Bi2Be2O5 in C2 by DFT-r2SCAN => formation energy per atom -1.72 eV per atom
Ti3O in P6/mmm by DFT-PBEsol => magnetization M 0.00 Bohr magnetons per atom